Calculations on rhombohedral DyH2Br (R-3m) with r2SCAN+rVV10 yield an average electron effective mass of 0.80 m0.